DFT results

| formula | symmetry | system | functional | remark | ionization potential [eV] | observed |
|---|---|---|---|---|---|---|
| Zn3SeTe2 | P3m1 | (11-20) surface, 8.5 Å film | r²SCAN | - | 5.60 | - |
| SC16 GaAs | - | (1 1 0) face, 9.7 Å thick layer | r²SCAN | - | 4.90 | GaAs (F-43m): ionisation energy = 5.56 eV (single crystal, (110) face, cleaved surface, photoelectric yield) |
| HfSSe | R3m | sheet, 2 layers | PBE0@PBE | doubtful | 7.34 | - |
| pyrite-type OsS2 | #205 | (0 0 1) face, 8.5 Å thick layer | LDA | - | 5.12 | - |
| 2H-WSSe | #186 | freestanding sheet, 3-layer slab | HSE06@PBE | doubtful | 5.86 | - |
| rock-salt LiCl | #225 | (0 0 1) face, 15.4 Å thick layer | GGA-PBE | - | 7.09 | - |
| H2ZnO2 | P-3m1 | sheet, 2 layers | HSE06@PBE | - | 5.39 | - |
| galena (PbS) | #225 | (0 0 1) face, 8.9 Å thick layer | r²SCAN | - | 4.50 | PbS (Fm-3m): ionisation energy = 5 eV (photoemission threshold) |